Simulation summary

Formula & Symmetry & Case & Theory & Remark & Energy of substitution [eV] \\
\hline
Ni$_5$Al$_2$Ge & C2/m & gallium incorporated on the germanium sublattice ($\mathrm{Ga_{Ge}}$), 1 in 4 & r²SCAN & - & -0.33 \\
LuScHfO5 & Cmc21 & Cl substituting for O (site 2 of 5), 1 in 20 & optPBE-vdW & doubtful: it includes the strain energy of another functional's geometry & 4.82 \\